DFT results

Sr5P9 (Fdd2) | r²SCAN | P 3p orbital occupancy per atom: 4.0 | centroid of the occupied P 3p PDOS (E_F = 0): -3.38 eV
Rb2O2H2SeCl4 (Cmc21) | r²SCAN | electron effective mass along [010]: 0.72 m₀ | electron effective mass along [100]: 0.77 m₀ | electron effective mass along c: 15 m₀
ScZr14Nb (Amm2) | r²SCAN | Sc 3d partial density of states at the Fermi level per eV per Sc atom: 0.77 | Zr 4d partial density of states at the Fermi level per eV per Zr atom: 1.03 | Nb 4d partial density of states at the Fermi level per eV per Nb atom: 0.88
MnCl2F (C2/m) | HSE | calculated bandgap: 1.3 eV
Tl2CuF4 (I4/mmm) | r²SCAN | shortest Cu–F bond length: 1.88 Å | shortest Tl–F bond length: 2.85 Å
Ta2Nb3In (P4/mmm) | r²SCAN | K_0: 168 GPa
Mg2VN3 (C2/c) | r²SCAN | V 3d orbital occupancy per atom: 3.1 | occupied V 3d band center relative to the valence band maximum: -3.88 eV | N 2p orbital occupancy per atom: 4.5 | occupied N 2p band center relative to the valence band maximum: -3.15 eV
half-Heusler HfIrBi | r²SCAN | absorptive part of the interband relative permittivity at 3 eV: 23 | absorptive part of the interband relative permittivity at 5 eV: 18
K2TlBr3 (Immm) | r²SCAN+rVV10 shifted to the HSE06 gap | refractive index extrapolated to infinite wavelength: 1.82 | ε_inf: 3.30 | 589 nm refractive index: 1.87 | birefringence in the long-wavelength limit: 0.042 | 589 nm birefringence: 0.059 | Abbe number V_d: 21
Pd8Au3 (C2/m) | r²SCAN | absolute value of the spin moment μ_S at the Pd site (SOC included): 0.17 μ_B | net spin moment μ_S from a spin-orbit calculation: 1.33 μB per formula unit
Mn7Sb(PO4)12 (P1) | HSE | calculated direct gap E_g^dir: 0.30 eV
Nb2Co2Al (P4/mbm) | r²SCAN | real part of the dielectric function at 633 nm: 5.9 | ε″(633 nm): 36
PbV2O6 (C2/m) | r²SCAN+rVV10 | hole mass along the b-axis: 2.1 m₀ | effective mass of holes at 26° to the ab-plane normal: 4.5 m₀
V5W4Al (P4/mmm) | r²SCAN | N(E_F) with SOC: 0.63 per eV per atom | cohesive energy per atom with spin-orbit coupling (SOC): 5.82 eV atom⁻¹
Ca2RhO4 (Pbam) | HSE | maximum magnitude of the atomic-sphere moment μ(Rh): 0.60 μ_B
Sr2Sb (P4/nmm) | r²SCAN+rVV10 | electron eff. mass (ab plane): 0.78 m₀ | electron effective mass along c: 0.49 m₀
AlCrW2O8 (P2/c) | r²SCAN+U | aluminum electric field gradient (V_zz): -0.89 ×10²¹ V/m² | aluminum electric field gradient (EFG) asymmetry parameter: 0.91 | size of the Al NMR quadrupolar coupling C_Q: 3.17 MHz | maximum aluminum nuclear quadrupole resonance (NQR) frequency: 0.851 MHz | chromium electric field gradient (V_zz): 2.49 ×10²¹ V/m² | chromium electric field gradient (EFG) asymmetry parameter: 0.32
SrCuZn2 (R3m) | r²SCAN | reflectivity (450 nm): 59 % | reflectivity (550 nm): 65 % | reflectivity (633 nm): 64 % | reflectivity (650 nm): 65 %
Rb2AgNbSe4 (Fddd) | r²SCAN+rVV10 | avg. Bader vol. (Rb): 29.2 Å³ | avg. Bader vol. (Ag): 23.0 Å³ | avg. Bader vol. (Nb): 15.3 Å³ | avg. Bader vol. (Se): 39.0 Å³
CuTi5S10 (P-1) | r²SCAN | elastic constant C11: 159 GPa | elastic constant C12: 25.0 GPa | elastic constant C13: 32.9 GPa | elastic constant C22: 73.1 GPa | elastic constant C23: 43.8 GPa | elastic constant C33: 114 GPa
BaIn2ThTe4 (P2/m) | r²SCAN+rVV10 | Ba 5p orbital occupancy per atom: 6.0 | occupied Ba 5p band center relative to the valence band maximum: -14.02 eV | In 5s orbital occupancy per atom: 1.9 | occupied In 5s band center relative to the valence band maximum: -4.04 eV | In 5p orbital occupancy per atom: 1.1 | Th 6d orbital occupancy per atom: 2.5
Ga (Cmcm) | r²SCAN | real part of the dielectric function at 633 nm: -35 | ε″(633 nm): 47
ScFeGa5 (P4/mmm) | r²SCAN + SOC | magnetic anisotropy energy density: -0.23 MJ/m³ | E_MAE: -0.16 meV per magnetic atom
NiCo2S4 (Fd-3m) | HSE | calculated bandgap: 0.0 eV [observed: band gap = 0 eV (spinel, metallic, no gap)]
PtVS4 (P1) | r²SCAN+rVV10 | mean atomic volume: 19 Å³/atom
SrCa2Pd2Pt7 (R-3m) | r²SCAN | reflectivity (450 nm): 57 % | reflectivity (550 nm): 65 % | reflectivity (633 nm): 65 % | reflectivity (650 nm): 64 %
Cs3TlTe2O8 (P-3m1) | r²SCAN | splitting of the top two valence bands: 0.50 eV
C9H17B10NO (P-1) | r²SCAN+rVV10 | O 2p orbital occupancy per atom: 4.6 | occupied O 2p band center relative to the valence band maximum: -3.34 eV | N 2p orbital occupancy per atom: 3.7 | occupied N 2p band center relative to the valence band maximum: -6.22 eV
La6RuRhIn2 (R-3) | r²SCAN | plasma frequency: 2.27 eV | rms Fermi velocity ⟨v_F²⟩^(1/2): 3.55 ×10⁵ m/s | product of electrical resistivity ρ and carrier mean free path λ: 35.6 ×10⁻¹⁶ Ω m² | minimum unscreened plasma frequency: 2.21 eV | ω_p,max: 2.30 eV | resistivity–mean free path product along the best axis: 35.0 ×10⁻¹⁶ Ω m²
Na2BiAuCl6 (P1) | r²SCAN+rVV10 | mean atomic volume: 26 Å³/atom
RhAg7 (Fm-3m) | r²SCAN | Rh 4d partial density of states at the Fermi level per eV per Rh atom: 1.03 | Ag 4d partial density of states at the Fermi level per eV per Ag atom: 0.059
Cs2KAgF6 (Fm-3m) | r²SCAN | F 2p orbital occupancy per atom: 5.7 | occupied F 2p band center relative to the valence band maximum: -2.08 eV